| formula | symmetry | functional | result |
|---|---|---|---|
| KLuRuH6 | F-43m | PBEsol | bulk modulus 65 GPa |
| PbSn3Cs4Sb4 | P3m1 | SevenNet-0 (machine-learned potential) | lowest optical phonon at the zone centre (negative if imaginary) 19.10 cm⁻¹ |
| La2Pt2Al | Immm | r2SCAN | density of states within about 0.2 eV of the Fermi level 0.695 states/eV per atom |
| InGa2N2As | P3m1 | PBEsol | density of states within about 0.2 eV of the Fermi level 0.119 states/eV per atom; shear modulus (Hill average) 45.44 GPa; Young's modulus (Hill average) 119.7 GPa; elastic constant C11 170.4 GPa; elastic constant C12 76.81 GPa; elastic constant C13 69.30 GPa |